Calculated properties

Within mBJ, cubic MgZnIn4O8 (space group F-43m, no. 216) is found to have a calculated band gap of 3.63 eV. trigonal Al4PAs2Sb (space group P3m1, no. 156) was studied in DFT-PBEsol, where its calculated band gap equals 0.39 eV. Within optB88-vdW, Pt2SSe3 (space group P-1) (remark: doubtful: it relaxed to a cell whose proportions differ from the given one's by over 8%) is found to have a calculated band gap of 0.00 eV. hexagonal Hf2P (space group P-62m, no. 189) (-1.5% (0001) biaxial strain) was studied in DFT (LDA), where its calculated band gap equals 0.00 eV. orthorhombic Sn2SSe (space group Pmn21, no. 31) (+1% (010) biaxial strain) was studied in optB88-vdW, where its calculated band gap equals 0.78 eV. rhombohedral Zn2Ga3AlO8 (space group R-3m, no. 166) (+0.75% (0001) biaxial strain) was studied in PBE0@PBE, where its calculated band gap equals 5.33 eV. Within PBE0@PBE, monoclinic PbZnS2 (space group Cm, no. 8) (+1.5% biaxial strain parallel to (010), zero out-of-plane strain) is found to have a calculated band gap of 2.28 eV. trigonal HgZnSSe (space group P3m1, no. 156) (+1.6% biaxial strain parallel to (0001), zero out-of-plane strain) was studied in DFT-HSE06, where its calculated band gap equals 0.78 eV. orthorhombic NaGeNO (space group Pca21, no. 29) (+4.5% [001]/[010] shear strain) was studied in HSEsol, where its calculated band gap equals 4.40 eV. Within revTPSS, tetragonal Pb2ZrTiO6 (space group P4/mmm, no. 123) (input structure: Cmmm, pressure: 5 GPa) is found to have a calculated band gap of 2.24 eV. trigonal InGa7P8 (space group P3m1, no. 156) was studied in HSE06@PBE, where its calculated band gap equals 1.75 eV. Within DFT-PBEsol, cubic CSi7 (space group P-43m, no. 215) is found to have a calculated band gap of 0.00 eV. Within DFT-PBE, Ge3Si5 (space group P3m1) (-0.5% biaxial strain in the (0001) plane) is found to have a calculated band gap of 0.49 eV. Within DFT-PBE, tetragonal PbSn4Se5 (space group I4/mmm, no. 139) (+0.75% [100] uniaxial strain) is found to have a calculated band gap of 0.00 eV. Within r2SCAN+D3(BJ)-ATM, monoclinic YInGa6N8 (space group C2/m, no. 12) is found to have a calculated band gap of 0.15 eV. hexagonal PtAu (space group P-6m2, no. 187) (+1.5% (0001) biaxial strain) was studied in revPBE, where its calculated band gap equals 0.00 eV. Measurements on unstrained Au0.5Pt0.5 (alloy) find a band gap of 0 eV (metallic, no gap).